lone W adatom on the Ag-alloyed Ru(0001) surface, with Ag in 25% of top-layer sites; transition-state theory on PBEsol (remark: not checked against measurements; the added element's arrangement is assumed); rate per path of hopping in the easiest direction (25 °C): 8.6e-30 s⁻¹; rate per path of hopping in the easiest direction (100 °C): 1.9e-21 s⁻¹; rate per path of hopping in the easiest direction (250 °C): 6e-12 s⁻¹; rate per path of hopping in the easiest direction (400 °C): 1.1e-06 s⁻¹
HfO2(001) (monoclinic, fluorinated, bridging F: 7.6 nm⁻²), O atom (bonded to C) of intact adsorbed CO, coverage 0.95 per nm²; HSE06 ΔSCF on r2SCAN+rVV10 geometries (remark: not checked against measurements; one of several forms of this termination; the surface is metastable, as it has a lower form; less sure, as electrons probably drifted into a level that the hole pulls down); core-level O 1s binding-energy shift (relative to O bonded to C in gaseous CO): -0.80 eV
MoSi2 (molybdenum disilicide) (I4/mmm), Os at an interstitial site (Os_i); r²SCAN; Bader charge of Os: -3.06 e; magnetic moment of Os: 0.22 μB; relaxation volume: 29.5 Å³; shortest Os-Si distance: 2.18 Å; shortest Os-Mo distance: 2.67 Å
Pt (platinum) (Fm-3m), S substituting for Pt at the unstable stacking fault for 1/6[11-2] slip on (111); RPBE on r2SCAN geometries (remark: not checked against measurements; a lower structure may be missing); segregation energy (on the site nearest the fault plane, negative if bound): -0.262 eV